1. Ba2NiTeO6 in P-3m1: r²SCAN+U modulus of rigidity 66 GPa, tensile modulus 167 GPa
2. ordered K0.5Na0.5LiMgSiS4(201) surface in Pca21: r²SCAN+rVV10 surface energy per unit area 0.54 J/m^2